Os2Al3-type Ru2Al3(110) / 4 atomic planes of hcp Ru(0001) / Os2Al3-type Ru2Al3(110) junction, written from the bottom layer up, lattice-matched with 3:15:3 surface cells, strains up to 2.3%, close-packed rows misoriented by 25° at the lower interface and 25° at the upper
functional: r2SCAN + Landauer transport
remark: this method missed its lab check on sharp joins of pure metals; an idealized interface
resistance-area product: 3.30 fΩ m²
⟨R⟩, average electron reflection probability: 62.9 %
Landauer conductance per unit cross-sectional area: 0.1908 ×10¹⁵ S/m²

bare CoSi2(111) slab whose topmost trilayer is Si–Co–Si, surface Si atom (bonded to 3 Co and 2 Si, and to O of the adsorbate; level with the adsorbate-free surface's top heavy atom) beside reacted acetic acid (split into C2H3O (on Co and Si) and OH (on Si)), areal coverage of 0.91 per square nanometer
functional: RPBE ΔSCF on r2SCAN+rVV10 geometries
remark: its lab check passed, but had no case like this; other products may be lower
binding energy of the Si 2p3/2 photoemission line (zero at the Fermi level, calibrated using one measured line): 99.74 eV
Si 2p3/2 chemical shift referenced to the substrate's own Si 2p3/2 line: 0.25 eV